Computed values

[LAK ΔSCF on r2SCAN geometries] amorphous-phase Ga2O3, Ga atom (neighbours O at 1.82, 1.83, 1.88 and 1.96 Å; nearest metal Ga at 3.16 Å; 2.49 Å from the defect) at interstitial H (charge +1; as a hydroxyl; nearest metals Ga at 2.5 Å, Ga at 2.7 Å, Ga at 2.8 Å, Ga at 2.8 Å and Ga at 2.8 Å) (remark: not checked against measurements; a learned potential made the glass; without the cell's charged background, about 0.2 eV higher per unit of positive charge): Ga 2p binding energy relative to the average for gallium in the defect-free film = 0.51 eV